First-principles data

crystal; space group; system; theory; remark; result
D022 VAl3; I4/mmm; -1% biaxial strain in the (110) plane; LDA; -; "electronic density of states near the Fermi level (within about 0.2 eV) 0.245 states/eV per atom; average vF 2.023 10⁵ m/s; E_strained − E_unstrained 3.211 meV per atom; average in-plane normal stress (+ tensile, − compressive) -3.649 GPa"
BaVNiP2; I-4m2; (001) biaxial strain, ε∥ = +2%, ε⊥ = 0; PBEsol; -; "electronic density of states near the Fermi level (within about 0.2 eV) 0.400 states/eV per atom; spin polarization around the Fermi energy 55.33 %; maximum spin magnetic moment on a single atom 0.987 Bohr magnetons; spin-orbit-induced magnetic anisotropy energy (positive for an easy axis) 0.005 meV per atom; K_MCA (> 0 for an easy axis) 0.040 MJ/m³; orbital moment m_orb of the most strongly magnetic element -0.005 Bohr magnetons"
Nb3Cr2Mo3; Immm; using the Nb3W2Mo3 cell parameters; HSE06; -; electronic density of states near the Fermi level (within about 0.2 eV) 0.452 states/eV per atom
Ga2AsSb; R3m; +2% biaxial strain in the (10-10) plane, other dimensions held; LDA; -; electronic density of states near the Fermi level (within about 0.2 eV) 0.036 states/eV per atom
CoFe; R-3m; -; PBEsol; doubtful; "electronic density of states near the Fermi level (within about 0.2 eV) 1.380 states/eV per atom; spin polarization around the Fermi energy -19.55 %"
HfFe4Al; F-43m; spins up-up-down-down; vdW-DF2; -; "electronic density of states near the Fermi level (within about 0.2 eV) 1.603 states/eV per atom; maximum spin magnetic moment on a single atom 0.701 Bohr magnetons; energy difference E − E(ferromagnetic start) 113.2 meV per Fe atom"
MgSc4Al5; P4/mmm; -; optB86b-vdW; -; electronic density of states near the Fermi level (within about 0.2 eV) 0.577 states/eV per atom
TiSnPtTe6; Cm; -1.2% equibiaxial strain in (010); rev-vdW-DF2; -; "electronic density of states near the Fermi level (within about 0.2 eV) 0.389 states/eV per atom; E_strained − E_unstrained 1.201 meV per atom; average in-plane normal stress (+ tensile, − compressive) -0.691 GPa"
Nb6IrCo; I4/mmm; -; LDA; -; electronic density of states near the Fermi level (within about 0.2 eV) 1.001 states/eV per atom
DyRu2BP; Cmcm; -; HSE06; -; "electronic density of states near the Fermi level (within about 0.2 eV) 0.342 states/eV per atom; spin polarization around the Fermi energy -1.71 %; maximum spin magnetic moment on a single atom 5.016 Bohr magnetons"
TaFeNi2; P4/mmm; -; HSE06; doubtful: the cell isn't fully relaxed; "electronic density of states near the Fermi level (within about 0.2 eV) 0.291 states/eV per atom; spin polarization around the Fermi energy -79.73 %; C11 49.30 GPa; C12 -26.40 GPa; C13 291.5 GPa; C33 216.5 GPa"
dilithium disulfide (LiS); F-43m; -; PBEsol; -; "electronic density of states near the Fermi level (within about 0.2 eV) 1.455 states/eV per atom; average vF 2.769 10⁵ m/s; relative energy vs. the P63/mmc polymorph 692.8 meV per atom"
VWB4; Pmmm; -; HSE06; -; "electronic density of states near the Fermi level (within about 0.2 eV) 0.307 states/eV per atom; Voigt–Reuss–Hill shear modulus 207.6 GPa; Hill-averaged Young's modulus 515.9 GPa; Poisson's ratio (Hill) 0.243; polycrystalline longitudinal sound velocity 8.058 km s⁻¹; speed of sound (shear waves, polycrystal) 4.697 km s⁻¹"
Cr3Pd4; I4/mmm; -; r²SCAN; doubtful; electronic density of states near the Fermi level (within about 0.2 eV) 1.276 states/eV per atom
TaCo6Cu; P4/mmm; -; vdW-DF-cx; -; "electronic density of states near the Fermi level (within about 0.2 eV) 1.062 states/eV per atom; spin polarization around the Fermi energy -78.43 %; maximum spin magnetic moment on a single atom 1.689 Bohr magnetons"
CuZrP2; P4/nmm; -; r2SCAN+D3(BJ)-ATM; -; electronic density of states near the Fermi level (within about 0.2 eV) 0.309 states/eV per atom
YPd2Zn; R-3m; -; HSE06; -; "electronic density of states near the Fermi level (within about 0.2 eV) 0.388 states/eV per atom; average vF 7.447 10⁵ m/s"
TiCrIrZn; F-43m; -2% uniaxial strain along [001]; WC; -; "electronic density of states near the Fermi level (within about 0.2 eV) 0.269 states/eV per atom; average vF 2.188 10⁵ m/s; spin polarization around the Fermi energy -68.05 %; maximum spin magnetic moment on a single atom 2.617 Bohr magnetons; spin-orbit-induced magnetic anisotropy energy (positive for an easy axis) -0.076 meV per atom; K_MCA (> 0 for an easy axis) -0.884 MJ/m³"
KTcCl6; R-3m; +1.12% [1-100]/[11-20] shear strain; LDA; -; electronic density of states near the Fermi level (within about 0.2 eV) 1.331 states/eV per atom
GeSiC2; R3m; 1.5 GPa; HSE06; -; electronic density of states near the Fermi level (within about 0.2 eV) 0.139 states/eV per atom
HfFe4Zr; F-43m; uniaxial strain ∥ [001]: +2%, transverse dimensions constant; HSE06; -; "electronic density of states near the Fermi level (within about 0.2 eV) 0.358 states/eV per atom; spin polarization around the Fermi energy 27.31 %; maximum spin magnetic moment on a single atom 2.796 Bohr magnetons"
HfZr2S2Te4; Cm; -; r2SCAN+D3(BJ); -; electronic density of states near the Fermi level (within about 0.2 eV) 0.140 states/eV per atom
AuSn2Te3; Immm; -; HSE06; -; electronic density of states near the Fermi level (within about 0.2 eV) 0.330 states/eV per atom
zirconium monosilicide (ZrSi); Cmmm; using the NbSi cell parameters; LAK; -; "electronic density of states near the Fermi level (within about 0.2 eV) 0.436 states/eV per atom; average vF 4.960 10⁵ m/s"